DFT results

an O vacancy near the interface of amorphous La2O3 on amorphous HfO2, 3.2 Å into the amorphous HfO2 from interface 1, at a site bonded to 4 Hf; HSE06 (remark: one site in one model); total spin moment in charge state +1 1 Bohr magnetons; minimum Hf–Hf distance across the vacancy (q = +1) 3.37 Å; max. Hirshfeld spin per atom (Hf, q = +1) 0.31 Bohr magnetons
bare bixbyite In₂O₃(111) slab, etch step Cl2(g) → Cl (on 1 In and 1 O) + Cl (on 2 In), with the surface's In-O parted (Cl2 breaking its Cl-Cl bond), in-plane cell area of 1.78 nm²; r2SCAN+rVV10; slab HOMO energy vs. vacuum before the reaction step -6.52 eV; slab conduction band minimum (CBM) including surface states, relative to vacuum, before reaction -5.13 eV; Δμ⊥ per cell (initial surface → TS, outward positive) -0.20 e Å
cleavage of the Y–O bond by aqueous HF₂⁻ in the Y(OH)₂(H₂O)-OY(OH)₂(H₂O) cluster model of Y₂O₃, 3 additional explicit H₂O, etchant at 1 mol L⁻¹, path starting with binding of the new group at the metal center; LC-ωPBE-D3(BJ)/SMD//B3LYP-D4 (remark: this method missed its lab check; includes the metal's uptake of water; the metal may hold too few waters; forms with a further bridge, which can be much lower, were left out); Gibbs free energy change from the separated reactants to the product complex at 25 °C -99.7 kJ/mol
bare β-Ga2O3(010), Cl atom (in Cl4Ta; bonded to Ta, and to Ga of the surface; Cl-Ta 2.40 Å, Cl-surface Ga 2.36 Å; one of 2 alike) of reacted TaCl5 (split into Cl4Ta (on Ga and O) and Cl (on Ga)), coverage 0.73 per nm²; r2SCAN ΔSCF on r2SCAN+rVV10 geometries (remark: not checked against measurements; the surface is metastable, as it has a lower form; other products may be lower); Cl 2p3/2 core-level shift vs. the mean of the 5 Cl atoms bonded to Ta in gas-phase TaCl₅ -0.46 eV; initial-state Cl 2p3/2 core-level shift vs. Cl bonded to Ta in gas-phase TaCl₅, averaged over 5 such atoms 0.58 eV; final-state effect on the Cl 2p3/2 BE shift, referenced to Cl bonded to Ta in the gas-phase TaCl₅ molecule (average of 5 such atoms) -1.04 eV
SiCl(CH₃)₃ + SiHCl → CH₃Si(CH₃)₂SiHCl₂ (insertion, gas phase); ωB97M-V//ωB97X-D3(BJ); ΔH of reaction at 298 K -161.3 kJ/mol; free enthalpy of reaction ΔrG at 100 °C and 1 bar -100.8 kJ/mol; free enthalpy of reaction ΔrG at 200 °C and 1 bar -83.6 kJ/mol; free enthalpy of reaction ΔrG at 300 °C and 1 bar -66.5 kJ/mol; free enthalpy of reaction ΔrG at 400 °C and 1 bar -49.4 kJ/mol
fluorinated monoclinic HfO2(-111), with 18.3 F per nm², one impact of a neutral 25 eV Kr atom, incident along the normal, on a line that passes 1.14 Å from F 1.0 Å above the top and 1.30 Å from Hf 0.5 Å below the top, slab at 0 K, at the moment of the greatest force on the projectile; r2SCAN (remark: not checked against measurements; one trajectory, not a mean); relative potential energy (reference: substrate at rest, projectile far from the surface) 11.84 eV
aqueous [Ta(C6H10NO4)(OH)2(H2O)], pentagonal bipyramidal, singlet, ligand bound by 2 alcohol O, 1 amine N and 1 carboxyl O; ligand, in any protonation state: bicinate; B3LYP-D4/C-PCM with 12 explicit outer waters; no. of H-bonds accepted from outer H₂O 7
β-Si₃N₄(0001) with NH₂ and NH coverages of 6.0 and 6.0 nm⁻², band of the C-O stretch of CO bonded to Ru (the higher in wavenumber of 2 such; one mode per cell) at the reacting site after the step Ru(chd)(CO)3 → Ru(chd)(CO)2* + CO (chd = 1,3-cyclohexadiene), simulation cell of 1.5 nm²; r2SCAN+rVV10 (remark: not checked against measurements; the product may have lower forms); IIR per cell (E ⊥ surface) 1.0 km/mol